At the r2SCAN+rVV10 level, CuF$_{6}$Sn [P$\bar{3}$1c] shows a spin polarization ratio near the Fermi energy of -100 % and a largest local magnetic moment (spin contribution) of 0.821 μ_B.

At the r2SCAN+rVV10 level, Cr$_{3}$Pd [Pm$\bar{3}$n] (on the lattice of V3Pd) shows a spin polarization ratio near the Fermi energy of -22.17 % and a largest local magnetic moment (spin contribution) of 1.234 μ_B.

At the rev-vdW-DF2 level, S$_{3}$Se$_{5}$Ti$_{3}$V [P3m1] shows a spin polarization ratio near the Fermi energy of -9.87 % and a largest local magnetic moment (spin contribution) of 0.660 μ_B.

At the DFT-PBEsol level, Sr2CuGe [R3m] shows a spin polarization ratio near the Fermi energy of -3.23 %, a largest local magnetic moment (spin contribution) of 0.025 μ_B, a ν (Hill average) of 0.290, a longitudinal sound speed in the polycrystalline material of 3.011 km/s, a transverse acoustic velocity v$_{T}$ in polycrystalline form of 1.637 km/s and a Debye temperature from elastic wave velocities of 171.8 K.

At the DFT-r2SCAN level, Fe5Co3B8 [Cm] (remark: doubtful) shows a spin polarization ratio near the Fermi energy of -29.94 % and a largest local magnetic moment (spin contribution) of 2.081 μ_B.

According to TM, Pt7Co4 [P-1] has a spin polarization ratio near the Fermi energy of -40.09 % and a largest local magnetic moment (spin contribution) of 2.007 μ_B.

According to DFT (LDA), NaMoF6 [Fm-3m] has a spin polarization ratio near the Fermi energy of 99.81 % and a largest local magnetic moment (spin contribution) of 0.781 μ_B.

According to DFT-HSE06, MnP$_{2}$W [P6$_{3}$/mmc] (remark: doubtful) has a spin polarization ratio near the Fermi energy of -35.69 %.

According to rev-vdW-DF2, ordered VS$_{0.5}$Se$_{1.5}$ [Pmn2$_{1}$] (+1.5% biaxial strain in the (001) plane) has a spin polarization ratio near the Fermi energy of 8.80 %, a largest local magnetic moment (spin contribution) of 0.691 μ_B, an E$_{strained}$ − E$_{unstrained}$ of 3.080 meV atom⁻¹ and a mean biaxial stress (tension positive) of 1.971 GPa.

At the SCAN level, CaRh2O6 [P-31m] (on the lattice of SrRh2O6) shows a spin polarization ratio near the Fermi energy of -99.59 % and a largest local magnetic moment (spin contribution) of 0.916 μ_B.

According to HSE03, FePb$_{4}$ [P4/mcc] has a spin polarization ratio near the Fermi energy of -10.18 % and a largest local magnetic moment (spin contribution) of 3.135 μ_B.

At the DFT-PBEsol level, HoFe3Zn2 [P6/mmm] shows a spin polarization ratio near the Fermi energy of -64.70 % and a largest local magnetic moment (spin contribution) of 3.564 μ_B.

According to MN15-L, cubic barium nickelate (on the lattice of SrNiO3) (remark: doubtful) has a spin polarization ratio near the Fermi energy of -75.05 %.

According to DFT-r2SCAN, FeNiPt$_{6}$ [P4/mmm] (+1% biaxial strain in the (001) plane) (remark: doubtful) has a spin polarization ratio near the Fermi energy of -20.32 %.

According to DFT-PBEsol, Al$_{4}$Co$_{5}$Ge [P4/mmm] (remark: doubtful) has a spin polarization ratio near the Fermi energy of 30.74 %.

At the DFT-PBEsol level, Hf$_{2}$O$_{8}$TiV [Imm2] shows a spin polarization ratio near the Fermi energy of 95.65 % and a largest local magnetic moment (spin contribution) of 0.916 μ_B.

According to DFT-r2SCAN, Tl2RhF6 [Fm-3m] (-3% uniaxial strain along [110], other dimensions held) has a spin polarization ratio near the Fermi energy of -87.76 %, a largest local magnetic moment (spin contribution) of 0.582 μ_B, an E$_{strained}$ − E$_{unstrained}$ of -3.087 meV atom⁻¹ and a uniaxial stress (tension positive) of -1.223 GPa.

At the DFT-r2SCAN level, YbFeIn5 [P4/mmm] (remark: not the ground state; 4f moments left out) shows a spin polarization ratio near the Fermi energy of -29.80 % and a largest local magnetic moment (spin contribution) of 2.552 μ_B.

According to DFT-r2SCAN, Ru3Co3Ni [I4mm] (-4.5% biaxial strain in the (001) plane, other dimensions held) (remark: doubtful) has a spin polarization ratio near the Fermi energy of -14.10 %, an E$_{strained}$ − E$_{unstrained}$ of 79.40 meV atom⁻¹ and a mean biaxial stress (tension positive) of -27.00 GPa.

According to DFT-HSE06, La$_{2}$MnNi$_{3}$Pb$_{4}$ [P$\bar{4}$m2] (remark: not the ground state; doubtful) has a spin polarization ratio near the Fermi energy of -0.36 %.

At the r2SCAN+D3(BJ) level, HfPtS$_{6}$V [P312] (on the lattice of HfZrVS6) shows a spin polarization ratio near the Fermi energy of 97.19 % and a largest local magnetic moment (spin contribution) of 1.270 μ_B.

According to DFT-r2SCAN, GaCoF6 [R-3] (+1.5% uniaxial strain along [0001], other dimensions held) has a spin polarization ratio near the Fermi energy of -100 %, a largest local magnetic moment (spin contribution) of 3.247 μ_B, an E$_{strained}$ − E$_{unstrained}$ of 0.645 meV atom⁻¹ and a uniaxial stress (tension positive) of 1.998 GPa.

At the GAM level, Br$_{2}$Cl$_{4}$CsIrRb [I$\bar{4}$m2] (+1.2% biaxial strain in the (001) plane) shows a spin polarization ratio near the Fermi energy of -90.91 %, a largest local magnetic moment (spin contribution) of 0.603 μ_B, an E$_{strained}$ − E$_{unstrained}$ of 0.126 meV atom⁻¹ and a mean biaxial stress (tension positive) of 0.169 GPa.

According to OFR2, BaFe$_{2}$O$_{6}$Sr [P4/mmm] (+2.25% shear strain between [001] and [100]) (remark: doubtful) has a spin polarization ratio near the Fermi energy of -19.93 %.

At the DFT (LDA) level, Cs$_{2}$I$_{6}$NaV [P$\bar{3}$m1] (+1.5% shear strain between [1-100] and [0001]) shows a spin polarization ratio near the Fermi energy of 100 % and a largest local magnetic moment (spin contribution) of 1.876 μ_B.

According to DFT-r2SCAN, AlCu$_{4}$Ni$_{2}$ [R3m] (-2.4% biaxial strain in the (0001) plane, other dimensions held) (remark: doubtful) has a spin polarization ratio near the Fermi energy of -35.29 % and a largest local magnetic moment (spin contribution) of 0.427 μ_B.

According to DFT-HSE06, B$_{2}$Co$_{3}$Dy [P6/mmm] has a spin polarization ratio near the Fermi energy of 5.65 % and a largest local magnetic moment (spin contribution) of 4.973 μ_B.

According to DFT-PBEsol, USn3 [Pm-3m] (remark: not the ground state; doubtful) has a spin polarization ratio near the Fermi energy of 47.90 % and a largest local magnetic moment (spin contribution) of 1.235 μ_B.

According to HISS, Al$_{6}$Eu$_{2}$MgZn [C222] (+3% biaxial strain in the (100) plane, other dimensions held) has a spin polarization ratio near the Fermi energy of -2.35 %, a largest local magnetic moment (spin contribution) of 7.006 μ_B, an E$_{strained}$ − E$_{unstrained}$ of 17.19 meV atom⁻¹ and a mean biaxial stress (tension positive) of 3.901 GPa.

At the DFT-r2SCAN level, D019 GeMn$_{3}$ (-0.75% uniaxial strain along [0001]) (remark: doubtful) shows a spin polarization ratio near the Fermi energy of -28.69 %.

According to DFT-PBEsol, Co$_{6}$NbTi$_{5}$ [Cmmm] (at 8 GPa) has a spin polarization ratio near the Fermi energy of 5.52 % and a largest local magnetic moment (spin contribution) of 0.646 μ_B.

According to DFT-r2SCAN, Fe$_{3}$Hf$_{4}$Rh [P4/mmm] (remark: doubtful) has a spin polarization ratio near the Fermi energy of 39.98 %.